monoclinic hafnium dioxide, substitutional Sn on the Hf site adjacent to an interstitial F atom, charge -3
functional: r2SCAN meta-GGA
Q_O (Bader, single atom at r = 2.0 Å from the defect centre): -1.28 e
Q_O (Bader, single atom at r = 2.1 Å from the defect centre): -1.27 e
Q_O (Bader, single atom at r = 2.7 Å from the defect centre): -1.29 e
Q_Hf (Bader, single atom at r = 2.7 Å from the defect centre): 2.64 e
Q_O (Bader, single atom at r = 2.8 Å from the defect centre): -1.33 e
Q_O (Bader, single atom at r = 2.9 Å from the defect centre): -1.30 e

α-cristobalite SiO2(101) with 4.9 single silanols per nm², surface O atom (bonded to Si, and to Hf of the adsorbate; 0.3 Å below the adsorbate-free surface's top heavy atom) beside the adsorbed product of the step O-Hf(NEtMe)3* + H2O → O-Hf(NEtMe)2(OH)* + HNEtMe (earlier: Hf(NEtMe)4 binds at O-H and loses NEtMe as HNEtMe), coverage 0.61 per nm²
functional: r²SCAN on r²SCAN+rVV10 geometries
remark: the product may have lower forms
ground-state Bader charge of O: -1.49 e
atoms-in-molecules (AIM) charge on O with the core vacancy present and its charge counted: -0.84 e